At the r²SCAN+rVV10 level, hexagonal wurtzite Al₀.₆₇Sc₀.₃₃N with 2.08% anion-site As doping (zero stress, one Al₃₂Sc₁₆N₄₇As special quasirandom structure (SQS)) shows a mean Born effective charge of aluminum at right angles to the c axis of 2.65 e, a mean BEC of Al along c of 2.74 e, a mean Born effective charge of scandium at right angles to the c axis of 3.02 e, a mean BEC of Sc along c of 3.36 e, a mean Born effective charge of nitrogen at right angles to the c axis of -2.79 e and a mean BEC of N along c of -2.95 e.
At the r²SCAN+rVV10 level, wurtzite AlN with Gd on 16.7% of the cation sites ((0001) film at +3% biaxial strain, one quasi-random Al40Gd8N48 cell) shows a mean Born effective charge of aluminum at right angles to the c axis of 2.60 e, a mean BEC of Al along c of 2.75 e, a mean Born effective charge of gadolinium at right angles to the c axis of 3.15 e, a mean BEC of Gd along c of 3.54 e, a mean Born effective charge of nitrogen at right angles to the c axis of -2.70 e and a mean BEC of N along c of -2.88 e.
At the r²SCAN+rVV10 level, Y-doped wurtzite Al₀.₇₅Sc₀.₂₅N with Y on 16.7% of cation sites (zero stress, one Al₂₈Sc₁₂Y₈N₄₈ special quasirandom structure (SQS)) shows a mean Born effective charge of aluminum at right angles to the c axis of 2.65 e, a mean BEC of Al along c of 2.73 e, a mean Born effective charge of yttrium at right angles to the c axis of 3.23 e, a mean BEC of Y along c of 3.39 e, a mean Born effective charge of scandium at right angles to the c axis of 3.01 e and a mean BEC of Sc along c of 3.31 e.
At the r²SCAN+rVV10 level, wurtzite-type AlN doped with beryllium on 8.33% of the cation sites and oxygen on 8.33% of the anion sites (zero stress, one Al₄₄Be₄N₄₄O₄ special quasirandom structure (SQS)) shows a mean Born effective charge of aluminum at right angles to the c axis of 2.53 e, a mean BEC of Al along c of 2.68 e, a mean Born effective charge of beryllium at right angles to the c axis of 1.74 e, a mean BEC of Be along c of 1.91 e, a mean Born effective charge of nitrogen at right angles to the c axis of -2.49 e and a mean BEC of N along c of -2.64 e.
At the r²SCAN+rVV10 level, tetragonal P42/nmc ZrO₂ with Al substituting 6.25% of the cation sites and charge-compensating vacancies on 1.56% of the O sites (+1% biaxial strain relative to the polar phase's (111) plane, lowest-energy orientation for this phase, one Zr₃₀Al₂O₆₃ SQS cell) shows an average dynamical charge of Al, Born (transverse) of 3.21 e, an average dynamical charge of Zr, Born (transverse) of 5.36 e and an average dynamical charge of O, Born (transverse) of -2.65 e.
At the r²SCAN+rVV10 level, Be/Ge co-substituted wurtzite AlN with cation-site fractions of 8.33% Be and 8.33% Ge (zero stress, one Al₄₀Be₄Ge₄N₄₈ special quasirandom structure (SQS)) shows a mean Born effective charge of aluminum at right angles to the c axis of 2.54 e, a mean BEC of Al along c of 2.70 e, a mean Born effective charge of beryllium at right angles to the c axis of 1.80 e, a mean BEC of Be along c of 1.88 e, a mean Born effective charge of germanium at right angles to the c axis of 3.03 e and a mean BEC of Ge along c of 3.16 e.
At the r²SCAN+rVV10 level, wurtzite Al₀.₆₇Sc₀.₃₃N doped with Zn on 18.8% of cation sites and charge-compensated by vacancies on 6.25% of the N sites (zero stress, one Al₂₃Sc₁₆Zn₉N₄₅ special quasirandom structure (SQS)) shows a mean Born effective charge of aluminum at right angles to the c axis of 2.61 e, a mean BEC of Al along c of 2.65 e, a mean Born effective charge of scandium at right angles to the c axis of 3.00 e, a mean BEC of Sc along c of 3.33 e, a mean Born effective charge of zinc at right angles to the c axis of 1.63 e and a mean BEC of Zn along c of 1.85 e.
At the r²SCAN+rVV10 level, B-doped wurtzite AlN with B on 25% of cation sites (zero stress, one Al₃₆B₁₂N₄₈ special quasirandom structure (SQS)) shows a mean Born effective charge of aluminum at right angles to the c axis of 2.55 e, a mean BEC of Al along c of 2.75 e, a mean Born effective charge of boron at right angles to the c axis of 2.31 e, a mean BEC of B along c of 2.24 e, a mean Born effective charge of nitrogen at right angles to the c axis of -2.49 e and a mean BEC of N along c of -2.62 e.
According to r²SCAN+rVV10, wurtzite Al₀.₆₇Sc₀.₃₃N doped with Zn on 12.5% of cation sites and charge-compensated by vacancies on 4.17% of the N sites (zero stress, one Al₂₆Sc₁₆Zn₆N₄₆ special quasirandom structure (SQS)) has a mean Born effective charge of aluminum at right angles to the c axis of 2.62 e, a mean BEC of Al along c of 2.73 e, a mean Born effective charge of scandium at right angles to the c axis of 3.00 e, a mean BEC of Sc along c of 3.33 e, a mean Born effective charge of zinc at right angles to the c axis of 1.77 e and a mean BEC of Zn along c of 1.66 e.
At the r²SCAN+rVV10 level, HfO₂:Al,Ge (P21/c monoclinic), Al on 12.5% and Ge on 6.25% of cation sites, compensating vacancies on 3.12% of O sites (zero stress, one Hf₂₆Al₄Ge₂O₆₂ special quasirandom structure (SQS)) shows an average dynamical charge of Al, Born (transverse) of 3.28 e, an average dynamical charge of Hf, Born (transverse) of 5.04 e, an average dynamical charge of Ge, Born (transverse) of 4.09 e and an average dynamical charge of O, Born (transverse) of -2.46 e.
At the r²SCAN+rVV10 level, monoclinic (P21/c) Hf0.5Zr0.5O2 with Al on 12.5% of the cation sites and compensating vacancies on 3.12% of the O sites (clamped to the polar phase's (001) plane at +2% biaxial strain, in its own lowest orientation, one quasi-random Hf14Zr14Al4O62 cell) shows an average dynamical charge of Al, Born (transverse) of 3.40 e, an average dynamical charge of Hf, Born (transverse) of 5.09 e, an average dynamical charge of Zr, Born (transverse) of 5.12 e and an average dynamical charge of O, Born (transverse) of -2.52 e.
At the r²SCAN+rVV10 level, wurtzite Al0.75Sc0.25N with Mg on 4.17% of the cation sites and O on 4.17% of the anion sites (stress-free, one quasi-random Al34Sc12Mg2N46O2 cell) shows a mean Born effective charge of aluminum at right angles to the c axis of 2.60 e, a mean BEC of Al along c of 2.71 e, a mean Born effective charge of scandium at right angles to the c axis of 3.02 e, a mean BEC of Sc along c of 3.25 e, a mean Born effective charge of magnesium at right angles to the c axis of 1.93 e and a mean BEC of Mg along c of 2.10 e.
At the r²SCAN+rVV10 level, Mg/Ta co-substituted wurtzite AlN with cation-site fractions of 25% Mg and 12.5% Ta ((0001) layer biaxially strained by -1%, one Al₃₀Mg₁₂Ta₆N₄₈ quasirandom cell, no configurational averaging) shows a mean Born effective charge of aluminum at right angles to the c axis of 2.63 e, a mean BEC of Al along c of 2.71 e, a mean Born effective charge of tantalum at right angles to the c axis of 3.78 e, a mean BEC of Ta along c of 4.42 e, a mean Born effective charge of magnesium at right angles to the c axis of 1.82 e and a mean BEC of Mg along c of 2.02 e.
At the r²SCAN+rVV10 level, Ca/Ti co-substituted wurtzite Al₀.₆₇Sc₀.₃₃N with cation-site fractions of 2.08% Ca and 2.08% Ti (zero stress, one Al₃₀Sc₁₆TiCaN₄₈ special quasirandom structure (SQS)) shows a mean Born effective charge of aluminum at right angles to the c axis of 2.65 e, a mean BEC of Al along c of 2.77 e, a mean Born effective charge of scandium at right angles to the c axis of 3.00 e, a mean BEC of Sc along c of 3.27 e, a mean Born effective charge of calcium at right angles to the c axis of 2.14 e and a mean BEC of Ca along c of 2.11 e.
At the r²SCAN+rVV10 level, tetragonal (P42/nmc) HfO₂ co-doped with Al on 12.5% and Ce on 6.25% of the cation sites, with compensating vacancies on 3.12% of the O sites (zero stress, one Hf₂₆Al₄Ce₂O₆₂ special quasirandom structure (SQS)) (remark: the tetragonal cell is distorted, and is tetragonal only on average) shows an average dynamical charge of Al, Born (transverse) of 3.12 e, an average dynamical charge of Hf, Born (transverse) of 5.13 e, an average dynamical charge of Ce, Born (transverse) of 5.30 e and an average dynamical charge of O, Born (transverse) of -2.53 e.
According to r²SCAN+rVV10, Ga-doped wurtzite Al₀.₆₇Sc₀.₃₃N with Ga on 8.33% of cation sites (zero stress, one Al₂₈Sc₁₆Ga₄N₄₈ special quasirandom structure (SQS)) has a mean Born effective charge of aluminum at right angles to the c axis of 2.64 e, a mean BEC of Al along c of 2.76 e, a mean Born effective charge of scandium at right angles to the c axis of 3.00 e, a mean BEC of Sc along c of 3.25 e, a mean Born effective charge of gallium at right angles to the c axis of 2.65 e and a mean BEC of Ga along c of 2.85 e.